Simulation summary

bare h-La2O3(0001), Hf atom (in Cl3Hf; bonded to 3 Cl, and to 2 O of the surface) of the adsorbed product of the step HfCl4 → HfCl3* + Cl*, coverage 0.83 per nm² | r2SCAN+rVV10 (remark: the product may have lower forms) | length of the shortest hafnium–chlorine bond 2.38 angstrom | maximum bond distance r_max(Hf–Cl) 2.63 angstrom | shortest adsorbate–surface Hf–O distance 1.91 angstrom | longest Hf–O bond length to the surface 1.99 angstrom | height h above the top non-H atom of the adsorbate-free slab 2.0 angstrom
non-crystalline Si3N4 functionalized with NH2 at 4.3 groups/nm² and NH at 4.3 groups/nm², Hf atom (in Cl3Hf; bonded to 3 Cl, and to 3 N of the surface) of the adsorbed product of the step N-H* + HfCl4 → N-HfCl3* + HCl, coverage 0.86 per nm² | r2SCAN+rVV10 (remark: one small patch, and a learned potential made the glass; the surface is metastable, as it has a lower form; the product may have lower forms) | length of the shortest hafnium–chlorine bond 2.33 angstrom | maximum bond distance r_max(Hf–Cl) 2.44 angstrom | shortest adsorbate–surface Hf–N distance 2.04 angstrom | longest Hf–N bond length to the surface 2.67 angstrom | height h above the top non-H atom of the adsorbate-free slab 0.4 angstrom
adsorbate-free Co(0001), Hf atom (in Cl3Hf; bonded to 3 Cl, and to 2 Co of the surface) of the adsorbed product of the step HfCl4 → HfCl3* + Cl*, coverage 1.19 per nm² | r2SCAN+rVV10 (remark: the product may have lower forms) | length of the shortest hafnium–chlorine bond 2.35 angstrom | maximum bond distance r_max(Hf–Cl) 2.38 angstrom | shortest adsorbate–surface Hf–Co distance 2.36 angstrom | longest Hf–Co bond length to the surface 3.13 angstrom | height h above the top non-H atom of the adsorbate-free slab 2.2 angstrom
AlN(0001) with its top Al layer fully capped by OH and H2O in a 3:1 ratio, Hf atom (bonded to 4 Cl, and to 3 O of the surface) of intact adsorbed HfCl4, coverage 1.00 per nm² | r2SCAN+rVV10 (remark: the slab has an unscreened polarization field; the surface is metastable, as it has a lower form; at best metastable, as a reacted form is lower; a bond of the surface opens) | length of the shortest hafnium–chlorine bond 2.41 angstrom | maximum bond distance r_max(Hf–Cl) 2.65 angstrom | shortest adsorbate–surface Hf–O distance 2.17 angstrom | longest Hf–O bond length to the surface 2.32 angstrom | height h above the top non-H atom of the adsorbate-free slab 1.5 angstrom